| Formula | Space group | Theory | Remark | Mixing energy relative to MgC2 and BeC2 in the P42/mnm structure [meV/atom] |
|---|---|---|---|---|
| Be3MgC8 | Immm | r²SCAN+rVV10 | doubtful: the cell and its end members may not have kept one structure | 60.70 |